Calculated properties

r²SCAN+rVV10 predicts that EtOH adsorbed on bare θ-TaN(0001), ending in Ta (not dissociated, surface concentration 1.12E14 cm-2) (remark: the surface is metastable, as it has a lower form; at best metastable, as a reacted form is lower in r2SCAN+rVV10) has a shortest bond from adsorbate O to surface Ta of 2.18 Å and a largest change in C-O bond length on adsorption of 0.033 Å.